Within DFT-HSE06, KPZn in P6₃/mmc, No. 194 is found to have a calculated smallest direct band-gap energy E_g,dir of 1.77 eV.
Within DFT-r2SCAN, P₂Re₂Sr in I4/mmm, No. 139 is found to have a V/N of 19.1 A^3/atom.
Within G0W0 from r2SCAN, I₄PbSn in C2/m, No. 12 is found to have a calculated G₀W₀ quasiparticle band gap of 3.11 eV.
Within r2SCAN+rVV10, scandium aluminate in R3m, No. 160 is found to have a ΔH_f of -3.59 eV atom⁻¹.